Computed values

When BaS₃Si (C2/c) (at T = 600 K) is calculated with r2SCAN+rVV10, the lattice thermal conductivity (a) is 0.54 W/(m K), the lattice thermal conductivity (b) is 0.61 W/(m K) and the lattice thermal conductivity (c) is 0.81 W/(m K).
We ran HSE06+SOC on holes in Ag₂S₆Sc₂Ti (P-31m) and found that its highest power factor over relaxation time (300 K) is 28 ×10¹⁰ W/(m K² s), its highest power factor over relaxation time (600 K) is 63 ×10¹⁰ W/(m K² s) and its highest power factor over relaxation time (900 K) is 92 ×10¹⁰ W/(m K² s).
When S₃Sr (P-42₁m) is calculated with r2SCAN, the strongest infrared line is 98 cm-1, the strongest infrared line's intensity is 152 km/mol, the total infrared intensity is 750 km/mol and the highest polar longitudinal frequency is 471 cm-1.
We ran r2SCAN on ZnPdF6 (R-3) and found that its rms displacement along one axis at 298 K (Zn) is 0.089 Å, its rms displacement along one axis at 298 K (Pd) is 0.076 Å and its rms displacement along one axis at 298 K (F) is 0.110 Å.
When Sr2MgAs2 (Cmc21) (at 300 K) is calculated with r2SCAN+rVV10, the frequency below which heat is carried (50%) is 43 cm-1 and the frequency below which heat is carried (90%) is 108 cm-1.
We ran HSE06+SOC on Ag₄Bi₃InS₈ (R-3m) and found that its undoped conductivity over relaxation time (300 K) is 0.39 ×10¹⁸ per Ω m s, its undoped conductivity over relaxation time (600 K) is 2.0 ×10¹⁸ per Ω m s and its undoped conductivity over relaxation time (900 K) is 4.5 ×10¹⁸ per Ω m s.
When Rb4La3CeSe8 (R-3m) (at 600 K) is calculated with r2SCAN+rVV10, the cubic forces at classical thermal displacements percent of harmonic is 29 and the four phonon percent of heat carrying phonons scattering is 16.
We ran r2SCAN+rVV10 on AlBaGaS₄ (P4/nbm) (at T = 300 K) and found that its median speed (heat carriers along the best direction) is 2.9 km/s and its median lifetime (heat carriers along the best direction) is 4.6 ps.
We ran r2SCAN on AsCu₂Ge₂P₃ (C2) (at T = 600 K) and found that its median free path (heat carriers) is 67 nm, its median speed (heat carriers) is 2.6 km/s and its median lifetime (heat carriers) is 23 ps.
We ran r2SCAN on Al₇GaLa₈O₂₄ (Pm-3m) (remark: has imaginary modes) and found that its most imaginary phonon frequency is -126 cm-1 and its highest phonon frequency is 816 cm-1.
We ran r2SCAN and r2SCAN+rVV10 on BiSbSr₂Zn (Cmc2₁) and found that its highest polar longitudinal frequency is 174 cm-1.
When MgSnSb2 (I-42d) is calculated with r2SCAN+rVV10 and r2SCAN, the largest shear thickness coupling k2 is 0.1 %, the largest clamped film e31f is 0.04 C/m² and the largest harvesting figure is 0 GPa.
We ran r2SCAN+SOC on AlCoMnTa (F-43m) (remark: The undoped crystal's own electrons and holes change the coefficient by 10 μV/K or more up to 10¹⁹ per cm³ at 600 K and up to 10²⁰ at 900 K, and the second set's often at heavier doping and lower temperature too. Those values hang on the gap, and on giving electrons and holes the same relaxation time. HSE06 gives these bands a gap of 1.33 eV) and found that its undoped carriers of each sign (300 K) is 1.9e+16 per cm³, its undoped carriers of each sign (600 K) is 5.5e+18 per cm³ and its undoped carriers of each sign (900 K) is 5.7e+19 per cm³.
We ran r2SCAN on CsF₁₀In₃ (Pmma) and found that its strongest Raman line is 121 cm-1, its strongest Raman line percent of area is 29, its strongest Raman line efficiency is 18 ×10⁻⁹ per cm per sr, its total Raman efficiency is 60 ×10⁻⁹ per cm per sr and its mean electronic permittivity is 2.33.
We ran r2SCAN+rVV10 on BK₃P₂ (C2/c) (at T = 300 K) and found that its lattice thermal conductivity (a) is 1.2 W/(m K), its lattice thermal conductivity (b) is 0.86 W/(m K) and its lattice thermal conductivity (c) is 1.3 W/(m K).
When CuO₄SnZn (Imma) (at T = 600 K) is calculated with r2SCAN, the frequency below which heat is carried in 100 nm grains (50%) is 80 cm-1 and the frequency below which heat is carried in 100 nm grains (90%) is 250 cm-1.